Calculated properties

CsNaCuP in P21/m | GGA-PBEsol | mean distance from Cs to its 14 nearest neighbours 3.778 Å